* LiTl3Mo2O8 (P6_3mc, No. 186): r²SCAN crystal density 6.33 g/cm3, decomposition energy (negative if stable) -5 meV atom⁻¹, atomisation energy per atom 4.83 eV atom⁻¹
* ScTi3B4N2 (R-3m, No. 166): PBE crystal density 4.64 g/cm3, decomposition energy (negative if stable) 26 meV atom⁻¹, atomisation energy per atom 6.89 eV atom⁻¹, electronic density of states at the Fermi level N(E_F) 0.18 per eV per atom
* (NH2S2Cl)2(S2Cl2)(Cl2)2 (C2, No. 5): r²SCAN+D4 crystal density 1.86 g/cm3
* Fe4PdF15 (C2, No. 5): r²SCAN+U crystal density 4.04 g/cm3, decomposition energy (negative if stable) 20 meV atom⁻¹
* BaLaMn2O6 (Fm-3m, No. 225): r²SCAN crystal density 6.75 g/cm3, decomposition energy (negative if stable) 42 meV atom⁻¹, atomisation energy per atom 5.73 eV atom⁻¹, electronic density of states at the Fermi level N(E_F) 0.10 per eV per atom
* tin dioxide (P4_2/nmc, No. 137): optB86b-vdW crystal density 7.20 g/cm3 [experimental value: SnO2 (cassiterite, P42/mnm): density 6.99 g/cm³ (gem-quality mineral)]
* GaCr2TaO8 (Cmmm): r²SCAN crystal density 6.54 g/cm3, decomposition energy (negative if stable) 72 meV atom⁻¹, atomisation energy per atom 5.74 eV atom⁻¹, electronic density of states at the Fermi level N(E_F) 0.12 per eV per atom
* CsAgTe2 (I4/mmm, No. 139): r²SCAN crystal density 5.67 g/cm3, decomposition energy (negative if stable) 33 meV atom⁻¹, atomisation energy per atom 2.63 eV atom⁻¹, electronic density of states at the Fermi level N(E_F) 0.46 per eV per atom